Simulation summary

r²SCAN+rVV10 gives BiOS (space group P-1) a volume per atom of 19 Å³/atom.

r²SCAN+U+rVV10 gives Mn2VI6 (space group Pnnm) a volume per atom of 33 Å³/atom.

r²SCAN gives TlCuFe2Se2S2 (space group C2/m) a volume per atom of 23 Å³/atom.

r²SCAN+rVV10 predicts that MoS (space group Pnma) has a volume per atom of 17 Å³/atom.

r²SCAN+rVV10 predicts that Cu2HfRuS5 (space group I-4) has a volume per atom of 18 Å³/atom.

r²SCAN predicts that Al4O5 (space group P-1) has a volume per atom of 9 Å³/atom.

r²SCAN predicts that SrInN (space group Cmcm) (treated as non-magnetic) has a volume per atom of 20 Å³/atom.

r²SCAN predicts that Mg2ScN2H (space group P-3m1) has a volume per atom of 11 Å³/atom.